| Compound | Symmetry | Theory | Remark | Result |
|---|---|---|---|---|
| monoclinic PdAu₃S₈ | P2/m | r2SCAN, for the best-conducting or the mean polarisation | above a zero of ε1 at 2.05 eV that is too damped to count | ħω_p of the lowest plasmon (most conductive polarisation or polarisation average) 18.80 eV |
| MoTeSe | P63mc | r2SCAN+rVV10 | - | ρ 7.29 g/cm3; E_hull (compound itself excluded from the hull) 24 meV atom⁻¹; E_coh per atom 4.24 eV/atom |
| hexagonal Sc₃N₂Se | P6₃/mmc | DFT (r2SCAN) | - | net magnetic moment μ 0.00 μB/atom |
| HfPd2Au3 | C2/m | DFT (r2SCAN) | - | ρ 16.15 g/cm3; E_hull (compound itself excluded from the hull) 101 meV atom⁻¹; E_coh per atom 4.56 eV/atom; Fermi-level density of states 0.45 per eV per atom |
| CuBe3AlO5 | P63mc | DFT (r2SCAN) | - | highest principal lattice thermal conductivity (LTC) at room temperature from an r2SCAN phonon BTE calculation 109.53 W m⁻¹ K⁻¹; ratio of lattice thermal conductivity to coefficient of linear thermal expansion at room temperature (r2SCAN) 17.08 MW/m |
| W2Mn3Si | P63/mmc | DFT (r2SCAN) | - | largest local moment 1.90 μB; spontaneous magnetization 0.00 T; absolute DOS spin polarization at EF 0.00 %; E(lowest non-FM order) − E(FM) -23 meV per magnetic atom |
| tetragonal LiBaAgSiTe₄ | I-4 | DFT (r2SCAN) | - | bulk modulus B0 30 GPa |
| YReB2 | Pnma | DFT (r2SCAN) | - | E_form -0.58 eV/atom |